First-principles data

## Ni2Mn3O8 [No. 12]
r2SCAN+U results
frequency of the softest optical mode at the Brillouin-zone center: 183 cm^-1